Simulation summary

* (101) surface of α-cristobalite SiO2 with 4.9 Q³ silanols/nm², band of the O-H stretch of OH bonded to Si (one mode per cell) at the reacting site before the step Y-O-H* + HfCl4 → Y-O-HfCl3* + HCl (earlier: YCp3 binds at O-H and loses Cp as CpH, then H2O replaces the grafted group's Cp with OH, releasing CpH (twice)), 1.6 nm² surface cell: DFT-PBEsol (remark: such values missed their lab check in r2SCAN+rVV10; one OH had gained or lost an atom beforehand, which the equation doesn't show) harmonic wavenumber 3655 cm-1